| Compound | Symmetry | System | Functional | Result | observed |
|---|---|---|---|---|---|
| TiOBr | Pmmn | - | DFT-LDA | formation energy -2.37 eV/atom | - |
| Gd4GaSbS9 | Aea2 | on the r2SCAN structure | r2SCAN0 | calculated band gap 4.02 eV | band gap = 2.41 eV (orthorhombic) |